formula	system	method	remark	result
pristine (001) facet of anatase TiO₂	etch step *TiBr3 + HBr(g) → *TiBr3-Br + H (on 1 O), where Br is shared with Ti (HBr splitting its H-Br bond; once the site has reacted with 3 HBr), 1.28 nm² cell	HSE06-D3(BJ)//r²SCAN+rVV10	not checked against measurements; a higher saddle may lie on the way; the saddle covers only a later part of the step; the surface is metastable, as it has a lower form	activation energy barrier, intermediate as reference 1.24 eV; transition-state energy relative to the separated reactants -0.05 eV
H-Si(111) surface with each top Si atom singly terminated	etch step (*Si)SiI3 + I2(g) → *SiI + SiI4(g) (I2 breaking the last Si-Si back bond; once the site has reacted with 2 HI), 1.15 nm² cell	rev-vdW-DF2//r²SCAN+rVV10	r2SCAN+rVV10 missed its lab check on barriers; a higher saddle may lie on the way; a lower path may exist; other bonds change too; the etchant has already bound at the start; the saddle may be that of another motion	E_act (from an intermediate) 1.40 eV; transition-state energy relative to the separated reactants 0.44 eV
amorphous SiO₂ with a surface OH density of 4.1 nm⁻²	reaction O-H* + O-Ti(C5Me5)(OMe)2* → (O)2Ti(C5Me5)(OMe)* + MeOH (later ligand exchange; following O-H* + Ti(C5Me5)(OMe)3 → O-Ti(C5Me5)(OMe)2* + MeOH; the grafted Ti is bonded to one O of the surface), 1.45 nm² cell	HSE06-D3(BJ)//r²SCAN+rVV10 with a ωB97M-V cluster correction	r2SCAN+rVV10 missed its lab check on barriers; may be largely strain; one patch of a glass that a learned potential made	E_a 1.17 eV; reverse barrier from the adsorbed products 0.25 eV
otherwise H-covered Ge(001)-2×1	reaction GeH3SiH3(g) → GeH3* + SiH3* (dissociative adsorption) at the two atoms of one dimer (bare Ge and bare Ge), 2.56 nm² cell	RPBE//r²SCAN+rVV10	r2SCAN+rVV10 missed its lab check on barriers	activation energy with respect to the adsorbed reactant 0.65 eV; transition-state energy relative to the separated reactants 0.89 eV; E_a,rev 2.09 eV; max(E_j − E_i) over all states i and later states j of the reaction path 0.89 eV
β-Si₃N₄(0001) surface with 6.0 NH₂/nm² and 6.0 NH/nm²	reaction N-SiBr3* + NH3 → N-SiBr2(NH2)* + HBr (co-reactant's ligand exchange; following N-H* + SiBr4 → N-SiBr3* + HBr; the grafted Si is bonded to one NH of the surface), 1.50 nm² cell	rev-vdW-DF2//r²SCAN+rVV10	r2SCAN+rVV10 missed its lab check on barriers	ΔE‡ relative to the adsorbed reactants 0.55 eV; transition-state energy relative to the separated reactants 0.16 eV; activation energy of the back reaction from an intermediate 0.42 eV; overall E_a (max. rise from any state to a later state, incl. desorption) 0.68 eV
a-Al₂O₃ (7.2 F/nm²)	etch step *AlF + *O + HF(g) + HF(g) → *AlF-F + *O-H + HF(g) (HF splitting its H-F bond over AlF and O, with a second HF as the proton's relay), at a site with one Al that starts bonded to F at 1.78, O at 1.80, O at 1.88, O at 1.88 and O at 1.88 Å, 1.11 nm² cell	HSE06-D3(BJ)//r²SCAN+rVV10	not checked against measurements; a higher saddle may lie on the way; a lower path may exist; one patch of a glass that a learned potential made; one site of one small amorphous model; the surface is metastable, as it has a lower form	reaction barrier measured from the adsorbed initial state 0.61 eV; transition-state energy relative to the separated reactants -1.37 eV; reverse barrier from the adsorbed products 0.39 eV
bare Pt(111) surface	reaction TaCl5 → TaCl4* + Cl* (dissociative adsorption), 1.07 nm² cell	r²SCAN+rVV10	this method missed its lab check on barriers; its electronic state is in doubt	activation energy with respect to the adsorbed reactant 0.21 eV; transition-state energy relative to the separated reactants -2.06 eV; E_a,rev 0.57 eV; max(E_j − E_i) over all states i and later states j of the reaction path 0.21 eV
GaN(101̄0) passivated with one NH₂ group per top-layer Ga and one H atom per top-layer N	reaction N-GaCl2* + NH3 → N-GaCl(NH2)* + HCl (co-reactant's ligand exchange; following N-H* + GaCl3 → N-GaCl2* + HCl; the grafted Ga is bonded to one N and one NH2 of the surface), 0.99 nm² cell	RPBE//r²SCAN+rVV10	r2SCAN+rVV10 missed its lab check on barriers; a higher saddle may lie on the way	ΔE‡ relative to the adsorbed reactants 0.80 eV; transition-state energy relative to the separated reactants 0.74 eV; reverse barrier, largest rise from a minimum to a saddle 0.60 eV; overall E_a (max. rise from any state to a later state, incl. desorption) 1.08 eV